{"compound": "monoclinic ordered ReSe1.25S0.75", "space_group": "#8", "method": "rev-vdW-DF2", "volume [Å³/atom]": 19.6}
{"compound": "orthorhombic ZnMnTe2", "space_group": "#47", "system": "+1.5% (010) biaxial strain", "method": "optB88-vdW", "volume [Å³/atom]": 24.3}